Computed values

r2SCAN+U predicts that Cs2NaFeF6 (space group Fm-3m, cubic) has a Fe–F nearest-neighbor distance of 1.96 Å, a Na–F nearest-neighbor distance of 2.40 Å and a Cs–F nearest-neighbor distance of 3.09 Å. r2SCAN meta-GGA predicts that LaMg2Au2Zn2 (space group R-3m) has an Au–Zn nearest-neighbor distance of 2.61 Å, a Mg–Au nearest-neighbor distance of 2.80 Å and a La–Zn nearest-neighbor distance of 3.33 Å. r2SCAN meta-GGA gives YPd2Ge2 (space group I4/mmm) an electronic DOS at the Fermi energy of 0.47 per eV per atom. r2SCAN meta-GGA gives Dy3ONS2 (space group C2/m) a density of states effective mass for electrons of 1.6 m0, a NC (300 K) of 5.1e+19 cm⁻³, a splitting between the lowest and second-lowest conduction bands of 0.25 eV, a mh of 1.2 m0, a hole DOS effective mass of 2.1 m0 and an effective valence band density of states (300 K) of 7.9e+19 cm⁻³. r2SCAN+U gives Bi2CoO5 (space group C2/c) an E_form of -1.14 eV per atom. r2SCAN meta-GGA predicts that Rb2LiSbF6 (space group Fm-3m, cubic) has an E_form of -2.80 eV per atom. r2SCAN shifted to the HSE06 gap predicts that Pb2HgF6 (space group Immm) has a direct absorption onset at α = 1 μm⁻¹ of 4.45 eV, a calculated blueshift of the absorption onset from the bandgap of 0.27 eV, a direct absorption onset at α = 10 μm⁻¹ of 4.77 eV, a direct optical absorption coefficient α at λ = 589 nm of 0.00 per μm and an ideal solar conversion efficiency of a 0.5 micron thick PV cell without phonon-assisted absorption of 0.0 %. r2SCAN+U predicts that LaMgMnSnO6 (space group Pc) has a hole eff. mass (4° from ab-plane normal) of 2.1 m0, a m*h,b of 5.9 m0 and a valence-band hole effective mass at an angle of 4° to a of 17 m0. r2SCAN meta-GGA gives CrNiIr2 (space group Pmmm, orthorhombic) an electronic DOS at the Fermi energy of 1.08 per eV per atom. r2SCAN meta-GGA gives TaOs3Be8 (space group P3m1, trigonal) a reflectivity at 450 nm of 57 %, a reflectivity at 550 nm of 51 %, a reflectivity at 633 nm of 55 % and a reflectivity at 650 nm of 56 %. r2SCAN+rVV10 predicts that Ba2ScSb2 (space group Ibam, orthorhombic) has a Ba 5d partial density of states at the Fermi level per eV per Ba atom of 0.29, a Sc 3d partial density of states at the Fermi level per eV per Sc atom of 0.72, a Sb 5s partial density of states at the Fermi level per eV per Sb atom of 0.003 and a Sb 5p partial density of states at the Fermi level per eV per Sb atom of 0.023. r2SCAN meta-GGA gives Sr2ScO4 (space group I4/mmm, tetragonal) a saturation magnetization of 0.11 T and a P(EF) of -100 %.